DFT results

1. Si-N bond scission by aqueous H₃PO₄ in SiH(OH)₂-NHSiH₃ (a model cluster for Si3N4), associative attack at 1 molar etchant, with 3 more water molecules included explicitly: PBE0-D3(BJ)/SMD//B3LYP-D4 (remark: this method missed its lab check) reactant-complex free energy at 25 °C, referenced to the free reactants 17.9 kJ mol⁻¹, free energy of TS1 (Si–O formation with H transfer) relative to the isolated reactants at 25 °C 38.0 kJ mol⁻¹, Gibbs energy of the addition intermediate at 25 °C measured from the isolated reactants 1.1 kJ mol⁻¹, ΔG_TS2 relative to the free reactants (Si-N breaking, T = 25 °C) 8.7 kJ mol⁻¹, Gibbs free energy of the product complex relative to the separated reactants at 25 °C -43.5 kJ mol⁻¹
2. aqueous etch step in which water breaks the Si-H bond of SiGe (modeled as the cluster SiH(GeH₃)F-H), extra explicit H2O: 3, medium: pure water, mechanism: associative: PBE0-D3(BJ)/SMD//B3LYP-D4 (remark: this method missed its lab check) reactant-complex free energy at 25 °C, referenced to the free reactants 19.5 kJ mol⁻¹, Gibbs free energy of the first transition state (Si-O bond formation and 2 H transfers) relative to the separated reactants at 25 °C 58.6 kJ mol⁻¹, Gibbs energy of the addition intermediate at 25 °C measured from the isolated reactants 58.4 kJ mol⁻¹, Gibbs free energy of TS2 (Si–H bond cleavage with H transfer) relative to the separated reactants at 25 °C 64.2 kJ mol⁻¹, Gibbs free energy of the product complex relative to the separated reactants at 25 °C -58.6 kJ mol⁻¹